{"formula": "Rb2Pt3CmS6", "sg": "Fmmm", "xc": "r2SCAN+rVV10", "mean Bader basin volume (Rb) [Å³]": 27.0, "mean Bader basin volume (Pt) [Å³]": 21.7, "mean Bader basin volume (Cm) [Å³]": 18.5, "mean Bader basin volume (S) [Å³]": 26.4}
{"formula": "Sc2TeSe", "sg": "P-6m2", "xc": "r²SCAN", "resistivity times mean free path along worst axis [×10⁻¹⁶ Ω m²]": 27.1}
{"formula": "orthorhombic Mn₃Pd₂Pt₃", "sg": "Cmmm, No. 65", "xc": "r²SCAN", "states at the Fermi level [per eV per atom]": 0.46}
{"formula": "orthorhombic TmCo₃P₂", "sg": "Pmmn, No. 59", "xc": "r²SCAN", "volume [Å³/atom]": 12.7}
{"formula": "hexagonal Ba₄Mg₂RhCu", "sg": "P6̄m2, No. 187", "xc": "r2SCAN+rVV10", "volume [Å³/atom]": 40.0}
{"formula": "orthorhombic LaNiN₃", "sg": "Cmmm, No. 65", "xc": "r²SCAN", "nearest neighbours (N–N) [Å]": 1.21, "nearest neighbours (Ni–N) [Å]": 1.85, "nearest neighbours (La–N) [Å]": 2.52}
{"formula": "monoclinic C₅H₅ClCuN₂O₃", "sg": "C2/c, No. 15", "xc": "HSE06", "calculated band gap [eV]": 3.41}
{"formula": "triclinic CsHg₂VBr₈", "sg": "P1̄, No. 2", "xc": "r2SCAN+rVV10", "sizes of spin moments (with spin-orbit coupling, V) [μB]": 1.79}
{"formula": "monoclinic Mg₆IrAg₃", "sg": "P2₁/m, No. 11", "xc": "r²SCAN", "mean Bader charge (Mg) [e]": 1.51, "mean Bader charge (Ir) [e]": -3.67, "mean Bader charge (Ag) [e]": -1.80}
{"formula": "tetragonal K₂PbP₄O₁₂", "sg": "I4̄, No. 82", "xc": "r²SCAN", "hole mass (in the ab plane) [m_e]": 2.1, "hole mass (along c) [m_e]": 1.7}
{"formula": "hexagonal La₅Ir₁₉P₁₂", "sg": "P6̄2m, No. 189", "xc": "r²SCAN", "bulk modulus [GPa]": 217}
{"formula": "hexagonal Nb", "sg": "P6₃/mmc, No. 194", "xc": "r²SCAN", "mean Bader charge (Nb) [e]": 0.00}